First-principles data

Crystal & Case & Functional & Remark & +1/-1 transition level depth below the conduction band edge, from the global-minimum site of each charge state [eV] \\
\hline
H interstitial in amorphous InGaZnO4 (cooling rate 3 K/ps) & mean over samples & r2SCAN & a learned potential made the glass; not checked against measurements; the RPA puts such levels lower in energy; some of its traps are shallow in r2SCAN, and may ionise in a larger cell & -0.84 \\